DFT results

According to r²SCAN+U, monoclinic Co2F7 (space group C2/c, #15) has a shear modulus of 21 GPa and a Young's modulus of 48 GPa.

At the r²SCAN+rVV10 level, MgGa2SiAs4 (space group P-42m) shows a shear modulus of 37 GPa and a Young's modulus of 95 GPa.